First-principles data

## Ba2PbF6 (Immm), -0.8% biaxial strain in the (010) plane
GGA-PBEsol results
min. optical phonon freq. at Γ (imag. as negative): 46.90 1/cm

## Cu2TiSTe2 (C2/m)
r2SCAN meta-GGA results
min. optical phonon freq. at Γ (imag. as negative): 41.99 1/cm
orientation-averaged phonon thermal conductivity at 300 K: 2.925 W m-1 K-1
lattice thermal conductivity (κxx + κyy + κzz)/3 at 300 K with one isotope per element: 2.943 W m-1 K-1